monoclinic ZrO2 (P21/c), F on O's site next to Nb on Zr's site, charge +1, spin 1/2, on the O site with 3 Zr at a mean 2.09 Å, about C1 symmetry, nucleus: Zr with 7 O at 2.05 to 2.29 Å, 3.37 Å from the atom with the most spin
functional: PBEsol on HSE06 geometries
remark: not checked against measurements
⁹¹Zr quadrupole coupling constant CQ: -25.0 MHz

zircon-type ZrSiO₄, yttrium substituting for zirconium next to phosphorus substituting for silicon, charge +1, spin 1/2, about Cs symmetry, nucleus: Zr with 8 O at 2.06 to 2.28 Å, 2.28 Å from the atom with the most spin
functional: r²SCAN on HSE06 geometries
⁹¹Zr quadrupole coupling constant CQ: -19.9 MHz
Voronoi atomic spin population ρ: -0.009 electrons